C18H17FN2O (P-1)
functional: r2SCAN+rVV10
electron density-of-states effective mass: 6.6 m₀
effective DOS Nc (T = 300 K): 4.3e+20 per cm³
CB1–CB2 separation: 0.07 eV
valence-band hole effective mass: 16 m₀
mh* (DOS): 8.6 m₀
300 K effective density of valence-band states NV: 6.3e+20 per cm³